Simulation summary

the gas-phase dissociative ionization e⁻ + NbCl5(NCMe) → NbCl5⁺ + MeCN + 2 e⁻, NCMe: acetonitrile | PBE0-D3(BJ)//ωB97X-D3(BJ) (remark: not checked against measurements) | thermochemical threshold Eth(0 K) 10.78 eV
reaction TiCp2* + H* → Ti(Cp)* + CpH* on Si/Ti-terminated Ti5Si3(0001) | rev-vdW-DF2 (remark: the program warned about an electronic state; the saddle is only one stage's, and another may be higher; a much lower path may exist; DFT didn't follow the whole path) | dTS(Ti-C), breaking bond 2.53 angstrom | TS C···H distance (bond formation) 1.60 angstrom | rigid-slab imaginary frequency at the first-order saddle point, given as a positive number 827 cm^-1 | net QTAIM charge on the adsorbate in the transition state -0.85 e | ZPE correction to the forward barrier 0.11 eV
bare m-ZrO2(-111) surface, F atom (bonded to Zr of the surface) of the adsorbed product of the step WF5* → WF4* + F* (earlier: WF6 dissociates at its bond to F), adsorption density 0.75 nm⁻² | PBEsol ΔSCF on r2SCAN+rVV10 geometries (remark: not checked against measurements; the product may have lower forms) | F 1s BE shift (reference: F attached to W in WF6 vapor) -4.57 eV
hexagonal La2O3 (P-3m1), Sb on La's site, net spin 1 μB at charge -1 and 0 μB at charge -2, in a metastable form at charge -2 | r2SCAN (remark: one charge is never the lowest (negative U); such barriers missed their lab check, and real ones can be far lower) | classical electron capture barrier at charge -1 from the configuration coordinate diagram 0.00 eV | Marcus electron-capture barrier, q = -1 0.00 eV
zinc-blende aluminum phosphide (F-43m), vanadium-on-Al substitution | r2SCAN with HSE06 band edges (remark: less sure for a partly filled d or f shell; this method missed its lab check) | E(+/0) - E_VBM 0.43 eV | E_CBM - E(+/0) 1.85 eV
diamond cubic silicon (Fd-3m), (S_Si–N_i) defect complex, lowest-energy configuration for each charge state | HSE06 | formation energy change ΔE_form of the defect in charge state 0 for a -1.5% hydrostatic change in cell volume 86 meV | formation energy change ΔE_form of the defect in charge state 0 for a +1.5% hydrostatic change in cell volume -89 meV | change in defect formation energy at -1% strain under uniaxial stress along [110] for charge state 0, most favorable orientation -35 meV
N on Si's site near the interface of pseudomorphic Si0.75Ge0.25 on Si(001), depth 7.2 Å in Si (interface 1), site coordinated by 4 Si | HISS (remark: one site in one model; the same calculation in HSE06 missed its lab check) | energy of the +1/0 transition level relative to the valence-band edge of Si0.75Ge0.25 0.22 eV | energy of the 0/-1 transition level relative to the valence-band edge of Si0.75Ge0.25 0.92 eV
Ta-terminated (0001) face of θ-TaN, ordered monolayer of the amine C6H7N (R-NH2 → RNH2*, R = phenyl), molecules packed at 4.48 per nm², 2 to a cell | BEEF-vdW on rev-vdW-DF2 geometries (remark: not checked against measurements) | work function Φ of the uncoated substrate 5.25 eV
TiN(111) with a complete O monolayer at the would-be N positions and 1/3 ML of H bound to O, C atom (in C12H35HfN4; bonded to 2 H, N and C; one of 4 alike) of reacted Hf(NEtMe)4 (turned into C12H35HfN4 (with H3 from the slab, on O)), adsorption density 0.62 nm⁻² | r2SCAN+rVV10 (remark: an idealized termination; other products may be lower) | smallest bonded C–H distance 1.09 angstrom | C-H bond length (max) 1.10 angstrom | bonded C–N distance 1.50 angstrom | C–C bond length 1.51 angstrom | height above the topmost non-hydrogen atom of the adsorbate-free surface 2.7 angstrom
(CH3)2NNH2* on PhEt-covered Ru(0001) (1.3 PhEt nm⁻²), 1.59 nm² cell, PhEt: ethylbenzene | optB88-vdW//rev-vdW-DF2 (remark: the same calculation in rev-vdW-DF2 missed its lab check on clean surfaces; the clean surface's cell may differ in width) | change in adsorbate binding energy from the clean surface (positive = weakened, negative = strengthened) 0.35 eV
interstitial H near the interface of nitrided SiO2 on Si0.75Ge0.25(110) strained to Si, amorphous SiO2 layer, 0.5 Å away from interface 1, bonded to 1 nitrogen when the charge is +1 and to 1 silicon when it is -1 | HISS (remark: one site in one model; the H stays a proton, with its electrons on the stack's own atoms; the same calculation in HSE06 missed its lab check) | effective correlation energy U (negative for negative-U behavior), charge state 0 -0.67 eV
As substituting for Si at the metastable form of the coincidence interface of Si-terminated NiSi2(111) with O-terminated α-quartz SiO2(0001), solute in place of Si, 2.2 Å away from the interface plane, areal density one solute per 0.88 nm², 7:4 cell matching, rotation angle 19.1°, SiO2 in-plane strains of 2.4% and 2.4% | r2SCAN (remark: not checked against measurements; an idealized interface, with no sites tried inside the SiO2; the partner has distorted; the clean interface may be only metastable) | segregation energy relative to a substitutional site in bulk NiSi2 (negative = favorable segregation) -0.87 eV
a-C:H with 36 at.% H (modeled as C96H54), reaction C=C + HBr → C(Br)-CH of one molecule with one C=C bond, at one 1.34 Å bond picked as typical, with the attacked C bonded to 1 H and 2 C, and the double bond's other C to 3 C at angles of 113° and 127° to the bond, at the transition state | r2SCAN+rVV10 (remark: the glass is a bond-switching model; the highest of 2 saddles) | imag. freq. (rest of host fixed) 141 cm^-1 | distance from the attacked C to the double bond's other C 1.44 Å | C–Br distance (attacked atom to the molecule's Br) 2.79 angstrom | distance between the attacking molecule's bromine and the transferring hydrogen 2.19 angstrom | distance from the double bond's other C to the transferred H 1.12 Å
clean (110) surface of InAs, N atom (in H3N2; bonded to H and N, and to In of the surface) of the adsorbed product of the step N2H4 → NHNH2* + H* (N2H4 dissociates at a bond to H), adsorption density 0.64 nm⁻² | r2SCAN ΔSCF on r2SCAN+rVV10 geometries (remark: not checked against measurements; the product may have lower forms) | BE(N 1s) − BE(N 1s, N bonded to 2 H and N in N2H4 gas) -3.45 eV | initial-state contribution to the N 1s core-level shift relative to N bonded to 2 H and N in gas-phase N2H4 0.05 eV | N 1s BE shift due to final-state effects (ref. N bound to 2 H and N in N2H4 vapour) -3.50 eV
octafluorocyclobutane adsorbed on hydroxylated rutile SnO2(110), with 4.7 terminal OH and 4.7 bridging OH per nm², not dissociated, surface concentration 0.78E14 cm-2 | r2SCAN+rVV10 | shortest adsorbate-surface F(ads)···H(surf) contact (non-bonded) 2.40 angstrom
OsAl (Pm-3m), Zn on Al's site | RPBE on r2SCAN geometries (remark: not checked against measurements) | defect formation energy of dissolved Zn, chemical potentials fixed by bulk Zn and bulk Al 1.73 eV
amorphous Si3N4 with 4.3 NH2 and 4.3 NH per nm², etch step (*N)3SiF + HF(g) → (*N)2SiF2 + *NH (HF breaking the Si-N back bond, with a neighbouring group of the surface as the proton's relay), at the Si that starts bonded to F at 1.60, N at 1.73, N at 1.76 and N at 1.78 Å, whose 1.78 Å bond breaks, 1.16 nm² cell | rev-vdW-DF2//r2SCAN+rVV10 (remark: r2SCAN+rVV10 missed its lab check on barriers; a higher saddle may lie on the way; its edge-sharing tetrahedra may be unusually reactive; one patch of a glass that a learned potential made; one site of one small amorphous model; the surface is metastable, as it has a lower form) | Ea (from the adsorbed state) 1.44 eV | saddle-point energy relative to the separated-reactant asymptote 0.63 eV | activation energy of the reverse reaction 2.46 eV
single V atom on suspended graphene with a hexavacancy (one C6 ring missing) whose 6 rim atoms are each saturated with one F | RPBE on r2SCAN+rVV10 geometries (remark: not checked against measurements; leaving the opening costs more; a lower state that displaces an atom of the sheet isn't counted; this method shows no barrier at that structure) | ΔE‡ for passage through the sheet from the most stable site -0.14 eV
α-cristobalite SiO2(101) with 4.9 single silanols per nm², band of the O-H stretch of OH bonded to Si (one mode per cell) at the reacting site before the step O-SiMe3* + ZrCp(NMe2)3 → O-Zr(C5H5)(NMe2)2* + SiMe3(NMe2) (earlier: SiMe3(NMe2) binds at O-H and loses NMe2 as HNMe2), 1.6 nm² cell | PBEsol (remark: not checked against measurements) | absolute IR intensity A per cell (E-field perpendicular to the surface) 30 km/mol
GaSb (F-43m), recoiling Sb atom, bonded to 4 Ga, 144-atom cell at 0 K, kicked about 3° off [100], 52° from pointing at a bonded neighbour, on a line that passes 2.0 Å from the Ga atom 4.7 Å ahead, one trajectory after a recoil of 13.1 eV | RPBE on r2SCAN geometries (remark: not checked against measurements; the atoms were still rearranging at a trajectory's end) | stored energy of the relaxed damage 1.26 eV
interstitial hydrogen in amorphous indium tungsten oxide (In:W = 5:1), average for O sites with 1 In nearest neighbors | r2SCAN (remark: a learned potential made the glass; not checked against measurements) | ΔE relative to the O-site average, q = +1 0.12 eV
amorphous oxide of In and Zn in the atomic ratio 5:1, O atom (bonded to 4 In and 1 Zn; 3.44 Å from the defect) at an O vacancy holding one H (charge +1; as H on metal; the missing O was bonded to 2 In and 1 Zn; nearest metals Zn at 1.9 Å, In at 2.2 Å, In at 2.5 Å, Zn at 3.2 Å and In at 3.2 Å) | r2SCAN (remark: not checked against measurements; a learned potential made the glass; without the cell's charged background, about 0.2 eV higher per unit of positive charge; with the core hole its sign may differ) | initial-state ΔBE(O 1s) vs. the O mean in the defect-free film 0.26 eV | change in the atom's initial-state O 1s binding energy on introducing the defect 0.08 eV
an adatom of In on free-standing monolayer 1T-ZrS2 | dielectric-dependent range-separated hybrid r2SCAN (remark: the defect holds the carrier little better than the perfect sheet does; such values missed their lab check) | E(2+/+) - E_VBM 0.20 eV | E_CBM - E(2+/+) 2.66 eV | vacuum-referenced (+2/+1) charge transition level -7.31 eV
bare Au(111) substrate, ordered monolayer of C6H6O (R-OH → RO* + ½ H2, R = phenyl), molecules packed at 3.43 per nm², 1 to a cell | rev-vdW-DF2 (remark: not checked against measurements; without the herringbone reconstruction) | monolayer formation energy per molecule from the uncoated substrate and the vapor (negative values favorable) 0.41 eV | reaction energy per unit area relative to the uncoated surface and gas-phase molecules (negative = favorable) 1.4 eV/nm² | work function Φ of the uncoated substrate 5.47 eV